First-principles data

At the GW (G0W0 from PBE) level, ordered Hf₀.₅Zr₀.₅GeO₄ in I4̄ (-4.5% isotropic strain within the (001) plane) shows a calculated min. direct gap of 6.577 eV.
At the GW (G0W0 from PBE) level, LiH in Fm-3m (+1% biaxial strain in the (001) plane) shows a calculated min. direct gap of 4.829 eV.
According to LDA, rubidium platinum carbide (Rb₂PtC₂) in P3̄m1 (keeping the K₂PtC₂ lattice) has a calculated min. direct gap of 1.139 eV.
According to GW (G0W0 from PBEsol), the Ca-Mg-Bi compound CaMg₂Bi₂ in P3̄m1 (+0.5% [11̄00] uniaxial strain) has a calculated min. direct gap of 1.000 eV.
At the r²SCAN level, Ga1 K1 O4 Si1 in P6₃ shows a calculated min. direct gap of 4.733 eV.
At the HSE06 level, scandium zinc tin oxide (Sc₂ZnSnO₆) in P6̄m2 shows a calculated min. direct gap of 1.843 eV.
According to RPBE, Al3 B1 Ga2 N6 in P3m1 has a calculated min. direct gap of 2.921 eV.
Experiment gives unstrained GaAs0.5Sb0.5 (alloy, F-43m) a band gap of 0.81 eV. According to HSE06, CuAu-I-type GaAs₀.₅Sb₀.₅ (keeping the Al₂AsSb lattice) has a calculated min. direct gap of 0.369 eV.
According to r²SCAN, ordered Ca₀.₅Sr₀.₅HfO₃ in P4/mmm has a calculated min. direct gap of 4.399 eV.
According to HSE06@PBE, indium aluminum oxide (InAlO₃) in R3m (-0.8% [0001] uniaxial strain) has a calculated min. direct gap of 3.879 eV.
According to LDA, TiSi2O6 in C222 (on the lattice of Si2GeO6) has a calculated min. direct gap of 4.264 eV.
When ZnGeN2 (orthorhombic, Pna21) is measured, the band gap is 3.3 eV. According to HSE06, zinc germanium nitride in P3m1 has a calculated min. direct gap of 0.580 eV.